Calculated properties

r²SCAN gives Ca3Au2Si3 (space group Cmcm) an elastic stiffness constant C11 of 145 GPa, an elastic stiffness constant C12 of 45.5 GPa, an elastic stiffness constant C13 of 43.1 GPa, an elastic stiffness constant C22 of 85.4 GPa, an elastic stiffness constant C23 of 5.8 GPa and an elastic stiffness constant C33 of 74.4 GPa.

r²SCAN predicts that orthorhombic Mg2NbN3 (space group No. 36) has an elastic stiffness constant C11 of 226 GPa, an elastic stiffness constant C12 of 96.5 GPa, an elastic stiffness constant C13 of 97.1 GPa, an elastic stiffness constant C22 of 226 GPa, an elastic stiffness constant C23 of 112 GPa and an elastic stiffness constant C33 of 122 GPa.

r²SCAN+U predicts that orthorhombic RbVOF3 (space group No. 55) has an elastic stiffness constant C11 of 45.3 GPa, an elastic stiffness constant C12 of 20.0 GPa, an elastic stiffness constant C13 of 19.5 GPa, an elastic stiffness constant C22 of 52.6 GPa, an elastic stiffness constant C23 of 21.9 GPa and an elastic stiffness constant C33 of 141 GPa.

r²SCAN+U predicts that triclinic BiFeO(AsO4) (space group No. 2) has an elastic stiffness constant C45 of 8.1 GPa, an elastic stiffness constant C46 of 8.0 GPa and an elastic stiffness constant C56 of 5.1 GPa.